Computed values

intermetallic Co₂PdSn₄ (R3̄m) by r2SCAN → density of states within about 0.2 eV of the Fermi energy 0.567 states/eV per atom
iron germanide (Fe₉Ge) (C2/m), at 5 GPa by HSE06 → density of states within about 0.2 eV of the Fermi energy 0.342 states/eV per atom, degree of spin polarisation around EF -33.49 %, largest on-site spin moment 3.040 Bohr magnetons
intermetallic TaNb₂W₃ (P4/mmm) by LDA → density of states within about 0.2 eV of the Fermi energy 0.622 states/eV per atom
intermetallic ZrAuCu₄ (F4̄3m) by HSE06 → density of states within about 0.2 eV of the Fermi energy 0.412 states/eV per atom
rubidium palladium hydride (RbPdH₃) (P6₃/mmc) by MGGAC → density of states within about 0.2 eV of the Fermi energy 0.113 states/eV per atom
lanthanum silver oxide (LaAgO₃) (R3̄c) by AM05 → density of states within about 0.2 eV of the Fermi energy 0.195 states/eV per atom
copper bismuth sulfide (Cu₃BiS₄) (I4̄2m) by r2SCAN+SOC → density of states within about 0.2 eV of the Fermi energy 0.609 states/eV per atom
titanium gallium boride (Ti₃GaB₄) (Pmmm) by PBEsol → density of states within about 0.2 eV of the Fermi energy 0.351 states/eV per atom, G_VRH 178.1 GPa, Hill-averaged Young's modulus 415.8 GPa, Voigt-Reuss-Hill Poisson ratio ν_VRH 0.167, vL (polycrystal) 9.143 km/s, speed of sound (shear waves, polycrystal) 5.780 km/s
ordered SnS₀.₅Te₁.₅ (Cm) by optB86b-vdW → density of states within about 0.2 eV of the Fermi energy 0.095 states/eV per atom
C1 Ge2 Pb1 Si2 (Imm2) by r2SCAN → density of states within about 0.2 eV of the Fermi energy 0.341 states/eV per atom
KMoCl6 (R-3) by v2-sregTM → density of states within about 0.2 eV of the Fermi energy 0.654 states/eV per atom, degree of spin polarisation around EF 99.99 %, largest on-site spin moment 0.881 Bohr magnetons
Ni1 P1 Te1 (P3m1) by rVV10 → density of states within about 0.2 eV of the Fermi energy 0.458 states/eV per atom, mean magnitude of the group velocity on the Fermi surface 6.559 10⁵ m/s
lanthanum cobalt silicide (LaCoSi₂) (Cmcm) by HSE06 → density of states within about 0.2 eV of the Fermi energy 0.360 states/eV per atom, degree of spin polarisation around EF 6.44 %, largest on-site spin moment 1.072 Bohr magnetons
calcium scandium carbide (Ca₂ScC₃) (Immm), on the lattice of Ca2ScO3 by rSCAN → density of states within about 0.2 eV of the Fermi energy 1.030 states/eV per atom
intermetallic BaAl₂AuZn (I4mm) by r2SCAN → density of states within about 0.2 eV of the Fermi energy 0.479 states/eV per atom, ħω_p (directional average) 5.029 eV, bare in-plane plasma frequency ωp,ab 5.391 eV, c-axis unscreened plasma energy 4.213 eV, direction-averaged ρλ 13.79 10⁻¹⁶ Ω m², basal-plane ρλ 11.58 10⁻¹⁶ Ω m²
vanadium chromium carbide (VCrC) (P3m1), on the lattice of HfCrC by HSE06 → density of states within about 0.2 eV of the Fermi energy 0.694 states/eV per atom, mean magnitude of the group velocity on the Fermi surface 3.166 10⁵ m/s
vanadium niobium carbide (V₂Nb₄C₃) (P3̄m1) by r2SCAN+SOC (remark: doubtful) → density of states within about 0.2 eV of the Fermi energy 0.397 states/eV per atom
intermetallic ZrRh (Pnma) by LDA (VWN) → density of states within about 0.2 eV of the Fermi energy 0.538 states/eV per atom
intermetallic CrFe₄Pt (F4̄3m) by rVV10 (remark: doubtful) → density of states within about 0.2 eV of the Fermi energy 0.767 states/eV per atom, degree of spin polarisation around EF -8.02 %, largest on-site spin moment 2.582 Bohr magnetons
Cu3Ti-type Cu₃Sn, +4.5% shear strain between [010] and [100] by r2SCAN → density of states within about 0.2 eV of the Fermi energy 0.257 states/eV per atom, strain energy Es 5.635 meV atom⁻¹, tangential stress 2.740 GPa
V4LiCuC2 (P-6m2), on the lattice of V4AuCuC2 by SOGGA11 → density of states within about 0.2 eV of the Fermi energy 0.905 states/eV per atom
ScZn2 (P6/mmm), -3% biaxial strain in the (0001) plane by PBEsol → density of states within about 0.2 eV of the Fermi energy 0.653 states/eV per atom, mean magnitude of the group velocity on the Fermi surface 4.758 10⁵ m/s, strain energy Es 21.60 meV atom⁻¹, mean in-plane stress σ∥ (positive = tensile) -7.072 GPa
intermetallic LaCuZn₂Al (Imm2) by r2SCAN → density of states within about 0.2 eV of the Fermi energy 0.642 states/eV per atom, ħω_p (directional average) 4.777 eV, direction-averaged ρλ 12.29 10⁻¹⁶ Ω m²
niobium vanadium carbide (NbV₂C₂) (R3̄m) by r2SCAN+rVV10+SOC → density of states within about 0.2 eV of the Fermi energy 0.487 states/eV per atom
Zr4CdAg (P4/mmm) by LAK → density of states within about 0.2 eV of the Fermi energy 0.745 states/eV per atom
potassium rubidium indium antimonide (K₃RbIn₂Sb₂) (Pm), on the lattice of K3RbAg2Sb2 by r2SCAN → density of states within about 0.2 eV of the Fermi energy 0.471 states/eV per atom
WRh (P4/nmm), on the lattice of WAg by r2SCAN → density of states within about 0.2 eV of the Fermi energy 0.999 states/eV per atom
Au2 Ge1 Sb1 (R3m) by HISS+SOC → density of states within about 0.2 eV of the Fermi energy 0.392 states/eV per atom, mean magnitude of the group velocity on the Fermi surface 10.00 10⁵ m/s
intermetallic HfFe₅ (F4̄3m), at 5 GPa by HSE06 → density of states within about 0.2 eV of the Fermi energy 0.176 states/eV per atom, degree of spin polarisation around EF 47.59 %, largest on-site spin moment 3.156 Bohr magnetons
titanium niobium nitride (TiNb₂N₃) (Cm) by revTPSS → density of states within about 0.2 eV of the Fermi energy 0.536 states/eV per atom
D022 VNi3 (I4/mmm) by PBEsol (remark: doubtful: the average over energy may be far from the value at the Fermi level itself, and can even change the other way) → density of states within about 0.2 eV of the Fermi energy 0.661 states/eV per atom
As1 Ge2 Ti3 Zr3 (P6̄2m) by r2SCAN+D3(BJ) → density of states within about 0.2 eV of the Fermi energy 0.347 states/eV per atom